## polar orthorhombic (Pca21) HfO2 with Sr on 3.12% of the cation sites and compensating vacancies on 1.56% of the O sites, (001) film at 0% biaxial strain, one quasi-random Hf31SrO63 cell
r2SCAN+rVV10 results
effective coordination of Sr atoms: 6.3
mean bond length of strontium atoms: 2.435 angstrom
effective coordination of Hf atoms: 6.7
mean bond length of hafnium atoms: 2.128 angstrom
effective coordination of O atoms: 3.4
mean bond length of oxygen atoms: 2.129 angstrom